Calculated properties

DFT-PBEsol gives Al2Au2Ga (space group Cmc2_1) (remark: without LO-TO splitting) a highest-frequency Γ mode without LO–TO splitting of 299 1/cm.
hybrid DFT (HSE06) gives AlAsGaP (space group Pmm2) (biaxially strained by -3% in the (001) plane) a theoretical lowest direct bandgap of 2.236 eV.
hybrid DFT (HSE06) gives PtCu6In (space group P-6m2) (remark: doubtful: the k-mesh, or the interpolation on it, may be too coarse) an electronic density of states near the Fermi level (within about 0.2 eV) of 0.223 states/eV per atom.
DFT-PBEsol gives Ni5Pt4 (space group I4/mmm) an average volume per atom of 13 Å³ per atom.
DFT (r2SCAN) gives As4Ba3Cu2Mg2 (space group P-3m1) a Debye temperature ΘD from the average sound velocity of 298.3 K.
hybrid DFT (HSE06) predicts that CFSr (space group C2/m) has a bulk modulus B of 55 GPa.
DFT (r2SCAN) predicts that BiGaCl6 (space group R-3) has a Hill shear modulus of 18.81 GPa, an isotropic Young's modulus in the Voigt–Reuss–Hill (VRH) scheme of 46.57 GPa, a C11 of 50.87 GPa, a C12 of 10.14 GPa and a C13 of 22.30 GPa.
rVV10 predicts that C3H6Cl6Si3 (space group P-1) (at 0.5 GPa) (remark: without LO-TO splitting) has a highest-frequency Γ mode without LO–TO splitting of 3029 1/cm.
hybrid DFT (HSE06) predicts that TaMoN2 (space group Pmm2) (Pmm2 order with 50% unlike pairs) has an electronic density of states near the Fermi level (within about 0.4 eV) of 0.314 states/eV per atom.
DFT (r2SCAN) gives Ag7Ru (space group I4/mmm) a speed of sound (longitudinal, polycrystalline) of 3.833 km/s, an aggregate shear-wave velocity VS of 1.769 km/s and a Debye temperature ΘD from the average sound velocity of 230.5 K.
hybrid DFT (HSE06) gives Co2PbV (space group Fm-3m) (remark: doubtful: the cell isn't fully relaxed) a lowest optical phonon frequency at Γ (imaginary shown as negative) of -204.9 1/cm.
hybrid DFT (HSE06) predicts that CaLu2P4Ti (space group P2/m) (remark: doubtful: it includes the strain energy of another functional's geometry) has a formation energy per atom of -1.4 eV atom⁻¹.
DFT-PBEsol predicts that BiO2Sm2 (space group I4/mmm) has a net magnetization of 2.0 μB/atom.
optPBE-vdW predicts that MgNi2O3 (space group C2/m) (remark: doubtful) has a maximum local spin moment of 1.465 μB.
DFT-PBEsol gives RhCo3Ag3Au (space group P-4m2) a R(589 nm) of 66.46 %, a real part of the complex refractive index at 589 nm of 2.249, an imaginary refractive index (589 nm) of 4.033, a real part of the complex refractive index at 193 nm of 1.226 and an imaginary refractive index (193 nm) of 1.516.
hybrid DFT (HSE06) gives CdO3Sr2 (space group I4/mmm) an average volume per atom of 16 Å³ per atom.
DFT (r2SCAN) gives Ba5OSb2Se (space group P4/mmm) an average volume per atom of 37 Å³ per atom.
Experimentally, NZr (cubic, Fm-3m) has a formation enthalpy of -366 kJ/mol. SCAN gives NZr (space group P-62m) (remark: doubtful: it includes the strain energy of another functional's geometry) a formation energy per atom of -1.7 eV atom⁻¹.
DFT-PBEsol predicts that Pb3S5SnZn (space group R3m) has an electronic density of states near the Fermi level (within about 0.2 eV) of 0.027 states/eV per atom.
PET-OMat-S (machine-learned potential) predicts that RhNi3Ag4 (space group R3m) has a lowest optical phonon frequency at Γ (imaginary shown as negative) of 33.53 1/cm.
DFT (r2SCAN) predicts that Ag2O4Sc (space group I4_1/a) (uniaxial [001] strain of -0.75%) has a unit-cell parameter a of 5.757 angstrom, a c lattice constant of 9.739 angstrom, a ρ_calc of 6.681 g cm⁻³, a nearest-neighbor distance averaged over all atoms of 2.088 angstrom, a shortest O–X distance (X in the first shell) of 2.066 angstrom and a longest O bond length in the first coordination shell of 2.318 angstrom.
rev-vdW-DF2 predicts that Mo3S5TaTe3 (space group P3m1) has an average volume per atom of 21 Å³ per atom.
DFT (LDA) gives Pt3S3SeTe4Ti (space group Cm) (biaxially strained by +0.8% in the (100) plane) an electronic density of states near the Fermi level (within about 0.4 eV) of 0.309 states/eV per atom.
optB88-vdW predicts that a 2D slab of O2Pt has a VBM depth below vacuum of 7.4 eV.
HISS predicts that CV2 (space group P-3m1) has an electronic density of states near the Fermi level (within about 0.2 eV) of 0.278 states/eV per atom and a ⟨vF⟩ of 3.119 10⁵ m/s.
DFT (LDA) gives CoCu3 (space group Cmmm) a net magnetization of 0.3 μB/atom.
DFT-PBEsol gives AsF5Fr2O (space group I4mm) (at 3 GPa) a me* of 0.75 mₑ.
DFT (r2SCAN) predicts that HHoTe (space group P-6m2) (remark: not the ground state) has a theoretical energy band gap of 0.0 eV.
rSCAN predicts that GaS (space group R-3m) (at 4 GPa) has a me* of 0.44 mₑ.
r²SCANh gives In5Ga3S8 (space group Pm) a theoretical energy band gap of 1.9 eV.
DFT-PBEsol gives MgVN2 (space group R-3m) (spins ferromagnetic) a bulk modulus B of 227 GPa.
vdW-DF-C09 predicts that C10HgMn2O10 (space group P-1) has a formation energy per atom of -0.7 eV atom⁻¹.